Computed values

Within TPSSh, Al<sub>3</sub>PAsSb [Cm] (+2.25% shear strain between [010] and [001]) is found to have a calculated minimum direct band gap of 1.459 eV.
K<sub>3</sub>AlGa<sub>2</sub>O<sub>6</sub> [C2/m] was studied in HSE06, where its calculated minimum direct band gap equals 5.568 eV and its direction-averaged hole mass m<sub>h</sub> (harmonic mean) equals 1.568 m_e.
Within PBEsol, CaBeSi<sub>2</sub>N<sub>4</sub> [I-4] is found to have a calculated minimum direct band gap of 3.279 eV.
InAl3P4 [P-43m] was studied in r2SCAN, where its calculated minimum direct band gap equals 2.055 eV.
ZrTi<sub>2</sub>Ni<sub>3</sub>Si<sub>3</sub> [P3m1] (+3% biaxial strain in the (0001) plane, other dimensions held) was studied in HSE06, where its calculated minimum direct band gap equals 1.432 eV.
Within DSH, Sc<sub>2</sub>Te<sub>2</sub>Se [Cc] (+1.5% shear strain between [010] and [001]) is found to have a calculated minimum direct band gap of 1.541 eV.
Ba2SrCaS4 [P2/m] (+1.5% uniaxial strain along [100]) was studied in HSE06, where its calculated minimum direct band gap equals 3.139 eV, its ΔE vs. the undeformed cell equals 1.342 meV per atom and its applied uniaxial stress (σ > 0 for tension) equals 0.993 GPa.
Within HSE06, Mo3Te5Se [R3] is found to have a calculated minimum direct band gap of 0.813 eV.